clean Cu(111) surface after addition of 4.6 H/nm², recoil ejection of CuH from the surface, kick along the outward normal to the group CuH as a whole with ligands that it shared with its neighbours, which has 9 Cu-Cu, 1 Cu-H and 2 H-Cu bonds to the surface and whose Cu lies 0.91 Å below the highest atom, 0.66 nm² cell at 0 K, one trajectory after a recoil of 5.276 eV
functional: r2SCAN molecular dynamics
F<sub>restoring</sub> on CuH at t = 136.3 fs: 0.99 eV/Å